First-principles data

- Y6Si2PTe3 [C2/m], +3% biaxial strain in the (001) plane: SOGGA density of states within about 0.4 eV of the Fermi level 0.265 states/eV per atom
- CuSn2O3 [P4mm, tetragonal], +0.75% uniaxial strain parallel to [110]: DFT (LDA) density of states within about 0.4 eV of the Fermi level 0.333 states/eV per atom
- Pt5Ni [P4/mmm, tetragonal], FM state: HISS density of states within about 0.4 eV of the Fermi level 0.448 states/eV per atom, spin polarisation near the Fermi level -46.47 %, largest spin moment on one atom 1.341 μB
- TiNb11 [Cmmm, orthorhombic], -3% uniaxial strain parallel to [100]: HISS density of states within about 0.4 eV of the Fermi level 1.081 states/eV per atom